[MS-B86bl] intermetallic Zr4PtCu (space group P4/mmm), (110) surface, 9.3 Å thick film: E_vac − E_F = 3.58 eV
[DFT-r2SCAN] intermetallic LaPtPdIn (space group P-6m2), (11-20) surface, 9.2 Å thick film: E_vac − E_F = 3.62 eV
[DFT-HSE06] As2 S1 Sc6 (space group C2/m), (110) surface, 10.6 Å thick film: E_vac − E_F = 3.41 eV
[DFT-HSE06] CaAgGe2 (space group Pnma), (110) surface, 9.2 Å film: E_vac − E_F = 4.05 eV
[DFT-r2SCAN] WCoGe (space group P-62m), (10-10) surface, 20.7 Å film: E_vac − E_F = 4.42 eV
[SOGGA] CuFeSb (space group R3m), (11-20) surface, 4.1 Å film: E_vac − E_F = 4.44 eV
[DFT-PBEsol] tin bismuth selenide (Sn5BiSe6) (space group C2/m), (010) surface, 12.4 Å thick film: E_vac − E_F = 3.83 eV
[HSEsol] Hf3NiGe2 (space group Pnma), (100) surface, 15.9 Å film: E_vac − E_F = 4.30 eV
[r2SCAN+rVV10] Fe2 La1 N1 P1 (space group Cmcm), (100) surface, 5.6 Å thick film: E_vac − E_F = 3.72 eV
[DFT-r2SCAN] intermetallic CaMgBi, (100)-oriented slab, ca. 9 Å thick, in the ordered crystal's own setting, outermost Ca sites occupied by La: E_vac − E_F = 3.13 eV
[HISS] intermetallic Pt5Ni (space group P-62m), (10-10) surface, 8.1 Å thick film (remark: doubtful): E_vac − E_F = 5.01 eV
[DFT-r2SCAN] intermetallic Ni6Cu5Al (space group Immm), (001) surface, 5.3 Å thick film: E_vac − E_F = 4.86 eV
[HISS+SOC] intermetallic BaCaZn, (100)-oriented slab, ca. 14 Å thick, in the ordered crystal's own setting, outermost Ca sites occupied by Cd: E_vac − E_F = 2.69 eV
[r2SCAN+SOC] PtZn3 (space group I4/mmm), (100) surface, 9.3 Å film: E_vac − E_F = 4.51 eV
[EV93] Sc5MnCu4 (space group P4/mmm), (110) surface, 9.0 Å film: E_vac − E_F = 3.16 eV
[DFT-PBEsol] yttrium palladium silicide (YPd2Si) (space group P6_3/mmc), (10-10) surface, 11.0 Å thick film: E_vac − E_F = 3.52 eV
[mBEEF] intermetallic Y4ZnAl (space group P4/mmm), (101) surface, 10.1 Å thick film: E_vac − E_F = 2.98 eV
[DFT (LDA)] intermetallic Ir2Ni, (001)-oriented slab, film thickness ~12 Å, {110}-oriented with respect to the parent cubic axes, Rh in place of the outermost Ir: E_vac − E_F = 4.64 eV
[DFT-PBEsol] ordered Ta0.8Nb0.2C (space group I4/m), (001) surface, 4.4 Å thick film: E_vac − E_F = 3.36 eV
[DFT-HSE06] intermetallic Ta3Mo2Fe (space group P4/mmm), (110) surface, 6.7 Å thick film (remark: doubtful): E_vac − E_F = 4.78 eV
[MS-PBEl] calcium tin nitride (Ca4Sn2N), (001)-oriented slab, ca. 7 Å thick, in the ordered crystal's own setting, outermost Ca sites occupied by Mg: E_vac − E_F = 3.89 eV
[DFT (LDA)] intermetallic Ti4CoCu3 (space group I4mm), (100) surface, 10.7 Å thick film: E_vac − E_F = 4.40 eV
[DFT-HSE06] tin ditelluride (SnTe2) (space group P-3m1), (11-20) surface, 10.7 Å thick film: E_vac − E_F = 4.87 eV
[rev-vdW-DF2] intermetallic W2PtPd3, (110)-oriented slab, ~9 Å thick, indexed on the ordered crystal's axes: E_vac − E_F = 5.26 eV